Simulation summary

- Ca2 Ge2 Ni3 (space group Pmma): r2SCAN formation energy -0.5 eV atom⁻¹
- Al1 Cu1 Zr6 (space group I4/mmm): r2SCAN formation energy -0.1 eV atom⁻¹
- Ag1 F5 Ge1 (space group C2/c): r2SCAN formation energy -2.2 eV atom⁻¹
- ordered Mg0.5Cd0.5I2 (space group R-3m): r2SCAN+rVV10 formation energy -1.0 eV atom⁻¹
- Ba4GaSb4 (space group P42/nmc): r2SCAN+rVV10 formation energy -1.1 eV atom⁻¹
- C17H15CuNO4 (space group P-1): r2SCAN+rVV10 formation energy -0.2 eV atom⁻¹
- As1 Ir1 La4 Se2 (space group P2/m): r2SCAN+rVV10 formation energy -1.8 eV atom⁻¹
- Pd7 Y1 Zn5 (space group Imm2): r2SCAN formation energy -0.6 eV atom⁻¹